{"formula": "Cmmm Nb5B6(010) on F-43m GaP(110)", "xc": "r²SCAN+rVV10", "shortest interfacial contact distance [Å]": 2.31, "interfacial dipole [eV]": -0.97}
{"formula": "Ni₃Se₂ (101̄1) [R32] on an As₂Se₃ (010) [P2₁/c] substrate", "xc": "r²SCAN+rVV10", "shortest interfacial contact distance [Å]": 2.42, "interfacial dipole [eV]": 0.14}
{"formula": "FePt (001) [P4/mmm] on a MoO₃ (100) [Pnma] substrate", "xc": "r²SCAN+rVV10", "shortest interfacial contact distance [Å]": 1.97, "interfacial dipole [eV]": -2.08}
{"formula": "TiAl₃ (112) [I4/mmm] on a CaO₂ (001) [I4/mmm] substrate", "xc": "r²SCAN+rVV10", "shortest interfacial contact distance [Å]": 1.79, "interfacial dipole [eV]": 1.14}